compound, space group, theory, lowest optical-branch frequency at the BZ center (negative for an imaginary mode) [cm-1]
Ta2Nb3N5, C2, PET-OMat-S (machine-learned potential), 187.0